Simulation summary

Within DFT (PBEsol), NiPt3Ag5 [Imm2] is found to have a density of states within about 0.4 eV of the Fermi level of 0.896 states/eV per atom and an energy of mixing from Ni4Ag5 and Pt4Ag5 in the I4/mmm structure of -14.32 meV/atom. Within rVV10, Hf2ZrFe4Ge4 [C2/m] is found to have a density of states within about 0.4 eV of the Fermi level of 0.894 states/eV per atom, a spin polarisation near the Fermi level of -34.60 % and a largest spin moment on one atom of 1.493 μB. Within r2SCAN meta-GGA, the point defect Ga_Co (site 2 of 2) in α-Co2Si (1-in-16 replacement) is found to have a density of states within about 0.4 eV of the Fermi level of 0.565 states/eV per atom, a spin polarisation near the Fermi level of -27.09 %, a net spin moment of the cell of 9.357 μB and a largest spin moment on one atom of 1.111 μB. Ca3Ni4Si4 [I-43m] was studied in DFT (PBEsol), where its density of states within about 0.4 eV of the Fermi level equals 0.530 states/eV per atom. Within HSE06 hybrid DFT, a neutral Al-on-Cu antisite in HfZrPd2Cu2Al2 [P-4m2] (32-atom cell) is found to have a density of states within about 0.4 eV of the Fermi level of 0.218 states/eV per atom. Within SG4, Ca4Ir [I41/amd] is found to have a density of states within about 0.4 eV of the Fermi level of 0.603 states/eV per atom. Within r2SCAN meta-GGA, the point defect P_As in ordered Sc5Sb1.5As1.5 [P-62m] (1-in-6 replacement) is found to have a density of states within about 0.4 eV of the Fermi level of 0.743 states/eV per atom. Within SCAN+rVV10, the point defect Rh_Pd in Pd3In [Pm-3m] (1-in-24 replacement) is found to have a density of states within about 0.4 eV of the Fermi level of 0.754 states/eV per atom. Within SCAN+rVV10, TiCoSi [P31m] is found to have a density of states within about 0.4 eV of the Fermi level of 0.618 states/eV per atom. The point defect Ge_Ni in Ni2B [I4/mcm] (1-in-16 replacement) was studied in r2SCAN+rVV10, where its density of states within about 0.4 eV of the Fermi level equals 0.500 states/eV per atom. The point defect Na_Cu in güggenite (MgCu2O3) (25% Na doping) was studied in r2SCAN+D3(BJ), where its density of states within about 0.4 eV of the Fermi level equals 0.297 states/eV per atom. The point defect Mg_In (13-fold site) in In8GaSn6 [R-3] (1-in-16 replacement) was studied in HSE06 hybrid DFT, where its density of states within about 0.4 eV of the Fermi level equals 0.398 states/eV per atom. Within HSE06 hybrid DFT, SrRh4P3 [P4/mmm] is found to have a density of states within about 0.4 eV of the Fermi level of 0.259 states/eV per atom. Fe6CoSi [P4/mmm] was studied in DFT (PBEsol), where its density of states within about 0.4 eV of the Fermi level equals 0.875 states/eV per atom, its spin polarisation near the Fermi level equals -8.40 % and its largest spin moment on one atom equals 2.431 μB. A15 V3Si [Pm-3n] was studied in r2SCAN+rVV10, where its density of states within about 0.4 eV of the Fermi level equals 1.176 states/eV per atom. Within r2SCAN-L, ZrTaNb4N6 [P3m1] is found to have a density of states within about 0.4 eV of the Fermi level of 0.252 states/eV per atom. A neutral Mo-on-W antisite in NbW2MoS8 [Imm2] (24-atom cell) was studied in HSE06+D3(BJ), where its density of states within about 0.4 eV of the Fermi level equals 0.206 states/eV per atom. PdAu3In [C2/c] was studied in DFT (PBEsol), where its density of states within about 0.4 eV of the Fermi level equals 0.295 states/eV per atom. The point defect Al_Mo⁰ (next to 4 Al, 2 Cu and 8 Mo) in Mo5CuAl2 [P-4m2] (supercell of 32 atoms) was studied in N12, where its density of states within about 0.4 eV of the Fermi level equals 0.625 states/eV per atom. The point defect Vac_V⁰ (site 1 of 2) in V5RhSi2 [P-4m2] (supercell of 32 atoms) was studied in TM, where its density of states within about 0.4 eV of the Fermi level equals 0.777 states/eV per atom. Within optB88-vdW, the point defect Cu_i⁰ in GaAl2N2As [P1] (supercell of 24 atoms) is found to have a density of states within about 0.4 eV of the Fermi level of 0.119 states/eV per atom. Within HSE06 hybrid DFT, the point defect Na_Ca in CaPt4Si2 [P42/mnm] (1-in-4 replacement) is found to have a density of states within about 0.4 eV of the Fermi level of 0.300 states/eV per atom. The point defect Ga_Al (next to 8 Al and 4 W) in W2RuAl5 [P4/mmm] (1-in-20 replacement) was studied in DFT-LDA, where its density of states within about 0.4 eV of the Fermi level equals 0.608 states/eV per atom. Within vdW-DF3-opt1, TaAlCu4 [F-43m] is found to have a density of states within about 0.4 eV of the Fermi level of 0.717 states/eV per atom.